First-principles data

r2SCAN+rVV10//rev-vdW-DF2 gives solid Cd2(S2CNEt2)4 (molecular solid, P21/c, 2 f.u. per primitive cell) (remark: the same calculation in rev-vdW-DF2 missed its lab check on differences between like compounds; melting and decomposition are ignored) a decimal logarithm of the saturated vapour pressure in Pa at 200 °C of -0.6. r2SCAN gives an O atom (bonded to 1 In and 3 Zn at 1.92 to 2.37 Å) in amorphous phase of In-Ga-Zn-O with 2:1:3 cation stoichiometry (melt-quench model no. 7, without defects) (remark: such values missed their lab check; a learned potential made the glass) a ¹⁷O quadrupole coupling constant (C_Q) of 3.74 MHz and a ηQ of 0.37. rev-vdW-DF2 predicts that HCOOH(ads) → CHOH(ads) + O(ads) on Ir(111) with 1.9 nm⁻² of preadsorbed hexafluoroacetylacetonate (1.61 nm² cell, hfac: hexafluoroacetylacetonate) (remark: this method missed its lab check on clean surfaces' barriers) has an activation energy from the adsorbed reactant of 0.93 eV and a reverse activation barrier from the separately adsorbed products of 0.70 eV. r2SCAN+rVV10 gives a free-standing (01-11) film of 6 cation layers cut from hexagonal (P-3m1) La2O3 (p(2×1), on each face 1 sets of 3 O exchanged for 2 N per 55 Å² cell, hkl on a = 3.9, b = 3.9, c = 6.1 Å) (remark: not checked against measurements) a distance between cation planes 1 and 2, counting inward from the surface (average of top and bottom faces) of 2.877 Å, a distance between cation planes 2 and 3, counting inward from the surface (average of top and bottom faces) of 3.028 Å and a distance between cation planes 3 and 4, counting inward from the surface (average of top and bottom faces) of 2.954 Å. LAK ΔSCF on r2SCAN geometries gives an In atom (neighbours O at 2.09, 2.12, 2.14 and 2.22 Å; H at 1.79 Å; nearest metal Zn at 3.03 Å; 1.79 Å from the defect) at an O vacancy with one H 2.5 Å away (charge -1; as H on metal; the missing O was bonded to 2 In, 1 Ga and 1 Zn; the metals nearest to the vacant site are In at 1.8 Å, In at 1.9 Å, Ga at 2.3 Å, Zn at 2.5 Å and Zn at 3.7 Å) in amorphous phase of In-Ga-Zn-O with 1:3:2 cation stoichiometry (remark: not checked against measurements; a learned potential made the glass; metals trap two of the electrons, and in HSE06 such forms are almost never as stable as charge +1; without the cell's charged background, about 0.2 eV higher per unit of positive charge) an In 3d chemical shift in binding energy, referenced to the average of all In sites in the defect-free film of -0.25 eV. HSE06 predicts that substitutional Si on an Hf site near the amorphous HfO2/amorphous In3GaZn2O8 interface (8-coordinated site (all O) in amorphous HfO2, 2.5 Å away from interface 1) (remark: one site in one model; a metastable level; the glass itself may hold the carrier; involves a charge at which the stack's own anions bond to each other; not converged with the cell's size; this method missed its lab check) has an Et − Ev (+4/+3), a-In3GaZn2O8 of 0.38 eV, a trap level (+4/+3) below EC of a-In3GaZn2O8 of 1.88 eV, an Et − Ev (+4/+3), a-HfO2 of 0.82 eV, a trap level (+4/+3) below EC of a-HfO2 of 4.73 eV, an Et − Ev (+3/+2), a-In3GaZn2O8 of 0.16 eV and a trap level (+3/+2) below EC of a-In3GaZn2O8 of 2.10 eV. DD-PBE0 on HSE06 geometries gives an O interstitial next to Sn incorporated on the In sublattice in bixbyite In2O3 (charge 0, spin 1/2, on the In site with 6 O at a mean 2.19 Å, about C1 symmetry, nucleus: O with 1 Sn at 2.08 Å, 2 In at 2.09 to 2.16 Å and 1 O at 2.14 Å, 2.14 Å from the atom with the most spin) (remark: this charge is never the stable one) an isotropic part of the ¹⁷O hyperfine tensor of -73.3 MHz, an A_dip(¹⁷O) (A∥ = A_iso + 2A_dip) of -59.8 MHz, a ¹⁷O nuclear quadrupole coupling e²Qq/h of -3.88 MHz and a spin-up minus spin-down electron count in the atom's Voronoi cell of 0.357 electrons. optB88-vdW//rev-vdW-DF2 gives HCHO* on Mo(110) at an acac precoverage of 2.3 nm⁻² (1.75 nm² cell, acac: acetylacetonate) (remark: the same calculation in rev-vdW-DF2 missed its lab check on clean surfaces; the layer has a lower arrangement that the search missed; the clean surface's cell may differ in width) an adsorption energy difference from the bare surface (positive if weaker) of 0.54 eV. harmonic transition-state theory on rev-vdW-DF2 predicts that the surface reaction SiH2Cl2* → SiH2Cl* + Cl* over PtSi(011), Si-terminated, axes b < a < c, with a preadsorbed Pt density of 17.7 per nm² (1.58 nm² surface supercell) (remark: this method missed its lab check on clean surfaces' barriers; an adsorbed state may be short-lived; the path may rise further; only an estimate, as no saddle converged; further bonds break past the saddle) has a log10 of the reverse rate coefficient in s⁻¹ per surface site at 300 °C, for unit coverages of the reacting species of 5.2. PBEsol predicts that the band of the twist of NH2 bonded to Hf and N (mixed with the rock of NH2 bonded to Hf and N; bend of NH bonded to Hf and N; one mode per cell) at the reacting site after the step N-HfCl3* + N2H4 → N-HfCl2(NHNH2)* + HCl (earlier: HfCl4 binds at N-H and loses Cl as HCl) on (0001)-oriented β-Si3N4 with 6.0 NH2 and 6.0 NH surface species per nm² (1.5 nm² supercell) (remark: not checked against measurements; the product may have lower forms; rough, from few k-points) has an IR intensity per cell summed over both in-plane directions of 41 km/mol. r2SCAN+rVV10 gives the band of the rock of NH2 bonded to Si (3 modes per cell) at the reacting site after the step N-H* + MoO2Cl2 → N-MoO2Cl* + HCl on Si(100)-(2×1) surface made up of H–Si–Si–NH2 dimers with all NH2 groups on one side of the row (1.2 nm² supercell) (remark: not checked against measurements; the product may have lower forms) an IR intensity per cell with the field normal to the surface of 6.9 km/mol. HSE06 on r2SCAN geometries predicts that an In atom (neighbours O at 2.05, 2.06, 2.13, 2.24 and 2.25 Å; nearest metal In at 3.10 Å; 3.58 Å from the defect) at an O vacancy (charge +2; the missing O was bonded to 2 In and 1 Ga; nearest metals Ga at 1.3 Å, In at 2.4 Å, In at 2.5 Å, Zn at 2.9 Å and In at 3.3 Å) in amorphous In-Ga-Zn oxide (In:Ga:Zn = 10:1:1) (remark: such values missed their lab check, which had only other elements; a learned potential made the glass; includes a lasting rearrangement of the glass) has a QCC C_Q for In-115 of 299 MHz and a ηQ of 0.32.